First-principles data

BaCuBSe3 (001) surface [C2/m], 7.1-Å-thick slab | HISS+SOC | electron affinity 2.8 eV
Ti3IrO [I4/mcm], neutral hydrogen interstitial defect (H_i), 30-atom supercell, elemental reference states | MACE-MPA-0 (machine-learned potential) | formation energy -0.3 eV
Cd4Zn4S7Se [P3m1], zinc-site gallium (Ga_Zn) (site 3 of 4), 1 of 12 replaced | WC (remark: doubtful: it includes the strain energy of another functional's geometry) | substitution energy 1.2 eV
PtAu [P4/nmm], (101) surface, 10.6 Å film | HSE12s | density of states within about 0.2 eV of the Fermi level 0.400 states/eV per atom
BaTeI [Immm] | r²SCAN+D4+SOC | electron effective mass 0.42 electron masses
SrMgAg5 (100) surface [I-4m2], 3.6-Å-thick slab | HSE06 hybrid DFT | calculated band gap 0.0 eV
In4SeS [C2/m] | DFT (PBEsol) | density of states within about 0.4 eV of the Fermi level 0.293 states/eV per atom
Tl2CdGeS4 (100) surface [I-42m], 3.8-Å-thick slab | DFT-LDA (remark: doubtful: it includes the strain energy of another functional's geometry) | surface energy 0.4 J/m²
Y3RhNi (010) surface [P21/m], 11.8-Å-thick slab | DFT (PBEsol) | surface energy 1.3 J/m²
SrNi2Ga2, (101) film, about 12 Å thick (on the ordered crystal's own axes), with Al for the outermost Ga | HISS+SOC | work function 4.1 eV
LaPdCuSn2 [P4/nmm] | DFT (PBEsol) | volume 22 Å³ per atom
Mg2GeO4 [Pbam] | r2SCAN meta-GGA (remark: doubtful: this method may have relaxed the cell to another structure than the given one) | calculated band gap 4.2 eV; vs measured: Mg2GeO4 (spinel, Fd-3m): optical gap = 5.1 eV (film, spectroscopic ellipsometry)
PdAgS4 [P2/c] | MACE-MPA-0 (machine-learned potential) (remark: doubtful: it relaxed to a cell whose proportions differ from the given one's by over 8%) | volume 21 Å³ per atom
Pd3Ni, (0001)-oriented film, roughly 9 Å in thickness, outermost Pd sites occupied by Zn | DFT (PBEsol) | work function 4.7 eV
SrPd2Si2, (100) film, about 8 Å thick, with Cu for the outermost Pd | HISS+SOC | work function 3.9 eV
YScAs (100) surface [P4/nmm], 4.1-Å-thick slab | MS-PBEl | density of states within about 0.2 eV of the Fermi level 1.265 states/eV per atom
MgCd3Zn2S6 (10-10) surface [P31m], 6.0-Å-thick slab | r²SCAN+D4 | ionization energy 6.5 eV
Nb5In2 (100) surface [C2/m], 5.0-Å-thick slab | GAM (remark: doubtful: it includes the strain energy of another functional's geometry) | surface energy 2.4 J/m²
U2N2Te [I4/mmm], C substituting for N, 1 in 10 | HSE06 hybrid DFT | density of states within about 0.4 eV of the Fermi level 0.128 states/eV per atom | spin polarisation near the Fermi level 99.99 % | net spin moment of the cell 19 μB | largest spin moment on one atom 1.509 μB
Sc2RuNi (110) surface [P4/mmm], 9.0-Å-thick slab | HSE06 hybrid DFT (remark: doubtful: it includes the strain energy of another functional's geometry) | surface energy 2.0 J/m²
CaLaSi2 (001) surface [Cmcm], 9.8-Å-thick slab | r2SCAN meta-GGA | work function 3.7 eV
CsNa2Bi [P-3m1], bismuth-site tellurium (Te_Bi), 1 of 8 replaced | HSE06 hybrid DFT | calculated gap between filled and empty levels 0.000 eV
ScAlO3 perovskite [Pnma], scandium-site cadmium (Cd_Sc), 1 of 8 replaced | r²SCAN+rVV10 | substitution energy 8.5 eV
TaAlN2 [P3m1], (11-20) surface, 9.3 Å film | DFT (PBEsol) | calculated band gap 0.0 eV